First-principles data

Compound & Space group & Case & Theory & Remark & Surface formation energy [J/m^2] \\
\hline
HfRh3B & Pm-3m & (110) surface & r2SCAN meta-GGA & - & 2.35 \\
(20-21)-oriented MnFe4Ga surface & P3m1 & - & r2SCAN meta-GGA & - & 2.04 \\
(131)-oriented Na3Cu2FeO6 surface & C2/m & - & r²SCAN+U & - & 0.70 \\
(130)-oriented MoCr3 surface & Cmcm & - & r2SCAN meta-GGA & - & 3.04 \\
(11-23)-oriented Nb2Mn3Al surface & P6_3/mmc & - & r2SCAN meta-GGA & - & 2.39 \\
(401)-oriented SrPd3Bi2 surface & C2/m & - & r²SCAN+rVV10 & perhaps lowered by a distortion & 0.89 \\
(100)-oriented spinel magnesium scandium sulfide surface & - & - & r2SCAN meta-GGA & - & 0.62 \\
(001)-oriented La2Cu7Ga3 surface & P2/m & - & r2SCAN meta-GGA & - & 1.14 \\